HSE06 hybrid DFT gives Rb16B8O21 in P1, #1 a ΔHf of -1.99 eV/atom.